According to HSE06, the pyrite-type SnN₂(001) surface (7.6-Å-thick slab) has a calculated min. direct gap of 1.542 eV.
At the r2SCAN level, MoFe₃Co [P1] (remark: doubtful) shows a B0 of 199 GPa.
According to mBEEF, the (10-10) surface of In3P2As [P63mc] (10.9 Å film) has a conduction band minimum below the vacuum level of 4.2 eV.
According to HSE06, the Y₂ScGa₆(101̄0) surface [P6/mmm] (19.0-Å-thick slab) (remark: doubtful: it includes the strain energy of another functional's geometry) has a γ_surf of 1.1 J m⁻².